{"formula": "intermetallic TaCuAl", "sg": "I4mm", "xc": "DFT (PBEsol)", "density of states within about 0.2 eV of the Fermi level [states/eV per atom]": 0.417, "mean Fermi velocity [10⁵ m/s]": 5.074, "Drude plasma energy (mean over directions) [eV]": 4.747, "Drude plasma energy (in the basal plane) [eV]": 5.444, "Drude plasma energy (along c) [eV]": 2.888, "resistivity times mean free path, ρλ (mean over directions) [10⁻¹⁶ Ω m²]": 12.58}
{"formula": "magnesium lead tin telluride (MgPb2SnTe4)", "sg": "C2/m", "xc": "r2SCAN meta-GGA", "formation energy [eV per atom]": -0.55}
{"formula": "potassium calcium arsenide (KCaAs)", "sg": "P4/nmm", "xc": "HSE06 hybrid DFT", "calculated band gap [eV]": 2.07}
{"formula": "Cu2CdSnTe3S", "sg": "Cm", "xc": "evGW0@r2SCAN", "calculated band gap [eV]": 0.30}
{"formula": "barium oxide (BaO2)", "sg": "Cmcm", "xc": "DFT (PBEsol)", "static dielectric constant": 8.3, "lab value": "BaO2 (C11, I4/mmm): static permittivity = 10.7 (at 2 MHz)"}
{"formula": "intermetallic Ag2CuSn", "sg": "P4/mmm", "case": "with the lattice vectors of Pd2CuSn", "xc": "DFT (PBEsol)", "resistivity times mean free path, ρλ (in the basal plane) [10⁻¹⁶ Ω m²]": 8.941, "resistivity times mean free path, ρλ (along c) [10⁻¹⁶ Ω m²]": 8.596}
{"formula": "R-Nb2O5", "case": "under uniaxial strain of +1% in the [010] direction", "xc": "G0W0+BSE", "binding energy of the lowest direct exciton [eV]": 1.036, "refractive index at 589 nm with excitons": 2.255, "lab value": "unstrained Nb2O5 (B, C2/c): refractive index = 2.64 (at 632.8 nm)"}
{"formula": "Cd5SSe2Te2", "sg": "R3m", "xc": "PET-OMAD-S (machine-learned potential)", "volume [Å³ per atom]": 23.6}